Simulation summary

At the RPBE ΔSCF on r²SCAN+rVV10 geometries level, a surface Ti atom (bonded to 7 Si, and to Ga of the adsorbate; level with the adsorbate-free surface's top heavy atom) beside reacted GaEt3 (split into C4H10Ga (on Si and Ti) and C2H5 (on Si and Ti)) on pristine (001) facet of C54-type TiSi₂ (areal coverage of 0.64 per square nanometer) (remark: its lab check passed, but had no case like this; the thin slab distorts; the surface is metastable, as it has a lower form; other products may be lower) shows an EB(Ti 2p3/2) − EB(substrate Ti 2p3/2) of 0.55 eV.

According to RPBE ΔSCF on r²SCAN+rVV10 geometries, a surface Ti atom (bonded to H and 5 N; 0.1 Å below the adsorbate-free surface's top heavy atom; one of 2 alike) beside intact adsorbed trisilylamine on bare TiN(100) (coverage 0.86 per nm²) (remark: its lab check passed, but had no case like this; at best metastable, as a reacted form is lower) has an EB(Ti 2p3/2) − EB(substrate Ti 2p3/2) of 0.06 eV.